{"formula": "a-Y2O3/a-SiO2 stack", "case": "Y atom (bonded to 6 O at 2.13 to 2.67 Å; 0.5 Å into the amorphous Y2O3 from the interface) in a stack", "xc": "HSE06 ΔSCF", "remark": "atoms' shifts narrowly missed their lab check; one small model of the interface", "core-level Y 3d binding-energy shift (relative to the mean line inside the amorphous Y2O3) [eV]": 0.96}
{"formula": "cubic Y2O3", "case": "nitrogen-vacancy pair (N_O–Va_O), charge -1, atom: Y with 1 N at 2.23 Å and 4 O at 2.28 to 2.37 Å, 2.2 Å from the defect", "xc": "HSE06 ΔSCF on r2SCAN geometries", "remark": "such values missed their lab check, which had only other elements", "core-level Y 3d binding-energy shift (relative to the same site in the perfect crystal) [eV]": -1.26, "core-level Y 3d binding-energy shift (relative to the mean over Y's sites in the perfect crystal) [eV]": -1.18}
{"formula": "anatase TiO2", "case": "yttrium-hydrogen pair (Y_Ti–H_i), charge 0, atom: Y with 6 O at 2.11 to 2.29 Å, part of the defect", "xc": "HSE06 ΔSCF on r2SCAN geometries", "remark": "such values missed their lab check, which had only other elements", "core-level Y 3d binding-energy shift (relative to Y on Ti's site at charge -1) [eV]": 0.39}
{"formula": "ordered Hf0.5Zr0.5O2", "sg": "Pc", "case": "yttrium-vacancy pair (Y_Zr–Va_O), polar orthorhombic phase, Hf and Zr in alternate (001) planes, charge +1, on the O site with 2 Zr at 2.04 to 2.16 Å and 1 Hf at 2.13 Å, atom: Y with 7 O at 2.18 to 2.87 Å, part of the defect", "xc": "r2SCAN ΔSCF", "remark": "such values missed their lab check, which had only other elements", "core-level Y 3d binding-energy shift (relative to Y on Hf's site at charge -1) [eV]": 0.88, "initial-state part of the Y 3d shift (relative to Y on Hf's site at charge -1) [eV]": 0.95, "final-state (screening) part of the Y 3d shift (relative to Y on Hf's site at charge -1) [eV]": -0.07}